[r2SCAN+rVV10] patronite VS4 [C2/c]: Pugh's ratio B/G = 2.00, longitudinal elastic wave velocity (vl) = 3.62 km/s, shear wave velocity = 1.99 km/s, vm = 2.21 km/s, Debye characteristic temperature = 239 K, theoretical minimum κL = 0.55 W m⁻¹ K⁻¹
[r2SCAN+rVV10] BaNpS3 [Pnma]: Pugh's ratio B/G = 2.40, longitudinal elastic wave velocity (vl) = 4.22 km/s, shear wave velocity = 2.19 km/s, vm = 2.45 km/s, Debye characteristic temperature = 241 K, theoretical minimum κL = 0.52 W m⁻¹ K⁻¹
[r²SCAN] ZrMoAl [Imma] (remark: metallic, and in good metals electrons carry most of the heat): Pugh's ratio B/G = 2.10, longitudinal elastic wave velocity (vl) = 6.17 km/s, shear wave velocity = 3.33 km/s, vm = 3.72 km/s, Debye characteristic temperature = 423 K, theoretical minimum κL = 1.0 W m⁻¹ K⁻¹
[r²SCAN] Zr9Ir7In14 [Fm-3m] (remark: metallic, and in good metals electrons carry most of the heat): Pugh's ratio B/G = 2.21, longitudinal elastic wave velocity (vl) = 4.32 km/s, shear wave velocity = 2.30 km/s, vm = 2.57 km/s, Debye characteristic temperature = 277 K, theoretical minimum κL = 0.65 W m⁻¹ K⁻¹
[r²SCAN] Pd2AlSn4 [R-3m] (remark: metallic, and in good metals electrons carry most of the heat): Pugh's ratio B/G = 3.02, longitudinal elastic wave velocity (vl) = 4.00 km/s, shear wave velocity = 1.92 km/s, vm = 2.15 km/s, Debye characteristic temperature = 229 K, theoretical minimum κL = 0.56 W m⁻¹ K⁻¹
[r2SCAN+rVV10] AsSe2 [C2/m]: Pugh's ratio B/G = 2.32, longitudinal elastic wave velocity (vl) = 3.01 km/s, shear wave velocity = 1.57 km/s, vm = 1.76 km/s, Debye characteristic temperature = 180 K, theoretical minimum κL = 0.40 W m⁻¹ K⁻¹
[r²SCAN] KNb4O6 [P4/mmm] (remark: metallic, and in good metals electrons carry most of the heat): Pugh's ratio B/G = 1.83, longitudinal elastic wave velocity (vl) = 7.57 km/s, shear wave velocity = 4.25 km/s, vm = 4.73 km/s, Debye characteristic temperature = 601 K, theoretical minimum κL = 1.6 W m⁻¹ K⁻¹
[r²SCAN] Y3PS2 [Immm] (remark: metallic, and in good metals electrons carry most of the heat): Pugh's ratio B/G = 1.58, longitudinal elastic wave velocity (vl) = 6.15 km/s, shear wave velocity = 3.60 km/s, vm = 4.00 km/s, Debye characteristic temperature = 426 K, theoretical minimum κL = 0.95 W m⁻¹ K⁻¹
[r2SCAN+rVV10] Lu(OH)2Cl [Pnma]: Pugh's ratio B/G = 1.70, longitudinal elastic wave velocity (vl) = 4.40 km/s, shear wave velocity = 2.52 km/s, vm = 2.80 km/s, Debye characteristic temperature = 373 K, theoretical minimum κL = 1.0 W m⁻¹ K⁻¹
[r²SCAN] ScZr5Zn4 [P4/mmm] (remark: metallic, and in good metals electrons carry most of the heat): Pugh's ratio B/G = 2.16, longitudinal elastic wave velocity (vl) = 5.02 km/s, shear wave velocity = 2.69 km/s, vm = 3.00 km/s, Debye characteristic temperature = 332 K, theoretical minimum κL = 0.80 W m⁻¹ K⁻¹
[r²SCAN] Ni4Zn5Ga [C2/m] (remark: metallic, and in good metals electrons carry most of the heat): Pugh's ratio B/G = 2.60, longitudinal elastic wave velocity (vl) = 4.93 km/s, shear wave velocity = 2.49 km/s, vm = 2.79 km/s, Debye characteristic temperature = 353 K, theoretical minimum κL = 1.0 W m⁻¹ K⁻¹
[r²SCAN] Ca2Cu3AgAs4 [P-4m2] (remark: metallic, and in good metals electrons carry most of the heat): Pugh's ratio B/G = 2.93, longitudinal elastic wave velocity (vl) = 4.48 km/s, shear wave velocity = 2.17 km/s, vm = 2.44 km/s, Debye characteristic temperature = 275 K, theoretical minimum κL = 0.70 W m⁻¹ K⁻¹
[r2SCAN+rVV10] C28H24CoN4O10 [P-1]: Pugh's ratio B/G = 2.22, longitudinal elastic wave velocity (vl) = 4.46 km/s, shear wave velocity = 2.37 km/s, vm = 2.64 km/s, Debye characteristic temperature = 376 K, theoretical minimum κL = 1.2 W m⁻¹ K⁻¹
[r²SCAN] IrGe2 [C2/m] (remark: metallic, and in good metals electrons carry most of the heat): Pugh's ratio B/G = 2.09, longitudinal elastic wave velocity (vl) = 4.83 km/s, shear wave velocity = 2.61 km/s, vm = 2.92 km/s, Debye characteristic temperature = 342 K, theoretical minimum κL = 0.87 W m⁻¹ K⁻¹
[r2SCAN+rVV10] Cd2Sn2SbAs3 [C2]: Pugh's ratio B/G = 2.28, longitudinal elastic wave velocity (vl) = 3.87 km/s, shear wave velocity = 2.04 km/s, vm = 2.28 km/s, Debye characteristic temperature = 220 K, theoretical minimum κL = 0.46 W m⁻¹ K⁻¹
[r2SCAN+rVV10] Y3Ag3TiSe8 [R-3m]: Pugh's ratio B/G = 3.18, longitudinal elastic wave velocity (vl) = 3.82 km/s, shear wave velocity = 1.80 km/s, vm = 2.02 km/s, Debye characteristic temperature = 207 K, theoretical minimum κL = 0.49 W m⁻¹ K⁻¹